{"compound": "PtAu (100)", "space_group": "No. 65", "system": "8.3 Å film", "method": "EV93", "WF [eV]": 4.4}
{"compound": "Sc₈RuCu₂ (110)", "space_group": "No. 12", "system": "13.4 Å film", "method": "optB86b-vdW", "WF [eV]": 3.3}
{"compound": "beta-MoB", "space_group": "Cmcm", "system": "(100) surface, 6.3 Å film", "method": "r2SCAN+SOC", "WF [eV]": 4.4}
{"compound": "HfTiNbSn (110)", "space_group": "No. 99", "system": "9.9 Å film", "method": "r2SCAN+SOC", "WF [eV]": 4.4}
{"compound": "ScPdGa (001)", "space_group": "No. 62", "system": "7.5 Å film", "method": "SOGGA", "WF [eV]": 4.3}
{"compound": "W2Mo", "space_group": "Cmcm", "system": "(001) surface, 11.1 Å film", "method": "mTASK", "WF [eV]": 4.1}
{"compound": "D022 niobium trialuminide (100)", "space_group": "No. 139", "system": "9.6 Å film", "method": "TM", "WF [eV]": 4.4}
{"compound": "BaCu₈P₄ (100)", "space_group": "No. 2", "system": "15.1 Å film", "method": "DFT (PBEsol)", "WF [eV]": 4.7}
{"compound": "Sc₃Pt₂In (101)", "space_group": "No. 123", "system": "6.3 Å film", "method": "r2SCAN+SOC", "WF [eV]": 3.9}
{"compound": "PtPd₃P (100)", "space_group": "No. 12", "system": "10.9 Å film", "method": "HSE06 hybrid DFT", "WF [eV]": 4.7}
{"compound": "BaSnBi₂ (001)", "space_group": "No. 63", "system": "9.0 Å film", "method": "DFT (PBEsol)", "WF [eV]": 3.9}
{"compound": "NbCu₂ (112̄0)", "space_group": "No. 191", "system": "10.6 Å film", "method": "r2SCAN meta-GGA", "WF [eV]": 4.8}
{"compound": "tungsten monoboride", "system": "(100)-oriented slab, about 10 Å thick", "method": "r2SCAN meta-GGA", "WF [eV]": 4.8}
{"compound": "Ti₄MoN₄ (100)", "space_group": "No. 87", "system": "6.6 Å film", "method": "DFT (PBEsol)", "WF [eV]": 3.1}
{"compound": "Rh₃Ga (111)", "space_group": "No. 221", "system": "13.1 Å film", "method": "r2SCAN+SOC", "WF [eV]": 4.9}
{"compound": "MgPt₂Al (110)", "space_group": "No. 123", "system": "6.1 Å film", "method": "HSE06 hybrid DFT", "WF [eV]": 4.4}
{"compound": "Mg₂ZrRh (110)", "space_group": "No. 99", "system": "4.6 Å film", "method": "HSE06 hybrid DFT", "remark": "doubtful", "WF [eV]": 3.7}
{"compound": "Ba4PtP", "system": "(001) film, about 10 Å thick (on the ordered crystal's own axes), with Rh for the outermost Pt", "method": "DFT (PBEsol)", "WF [eV]": 2.4}
{"compound": "RuCoNi (100)", "space_group": "No. 12", "system": "15.7 Å film", "method": "HISS", "remark": "doubtful", "WF [eV]": 3.8}
{"compound": "Y₂RuNi (110)", "space_group": "No. 225", "system": "9.5 Å film", "method": "DFT (PBEsol)", "WF [eV]": 3.5}
{"compound": "Ag₃Cu (100)", "space_group": "No. 129", "system": "4.3 Å film", "method": "r2SCAN meta-GGA", "remark": "doubtful", "WF [eV]": 4.2}
{"compound": "SrTiSn3", "space_group": "P63/mmc", "system": "(11-20) surface, 13.8 Å film", "method": "vdW-DF-cx", "WF [eV]": 4.0}
{"compound": "V₂MoMn (110)", "space_group": "No. 216", "system": "6.2 Å film", "method": "WC", "WF [eV]": 4.4}
{"compound": "Hf₅In₂", "system": "(100)-oriented slab, about 13 Å thick ({211} on the underlying cubic axes), with Nb for the outermost Hf", "method": "HSEsol+SOC", "WF [eV]": 3.9}